First-principles data

With PBEsol ΔSCF on r2SCAN+rVV10 geometries, we obtain for a surface Hf atom (bonded to 6 O, and to S of the adsorbate; 1.8 Å below the adsorbate-free surface's top heavy atom) beside intact adsorbed BuSH on HfO₂(-111) (monoclinic, hydroxylated, 2.3 terminal OH nm⁻² + 2.3 bridging OH nm⁻²) (θ = 0.76 nm⁻²) (remark: its lab check passed, but had no case like this; less sure for a transition metal in a compound) a ΔEB(Hf 4f7/2) relative to the substrate line of 0.06 eV.